Calculated properties

HSE12s run on Co4Ni (010) (#71), 3.5 Å film finished: calculated band gap = 0.00 eV
HSE06 run on Ca3Pd2Au (110) (#123), 7.4 Å film (remark: doubtful: it includes the strain energy of another functional's geometry) finished: surface energy = 0.68 J/m2
BEEF-vdW run on CsCl-type PdIn, Sc substitutional on In (Sc_In), 1 in 16 finished: substitution energy = -1.31 eV
HSE06 run on BaMnFeP2, (100) thin film, about 8 Å thick, with V for the outermost Mn finished: magnetic moment = 1.10 μ_B/atom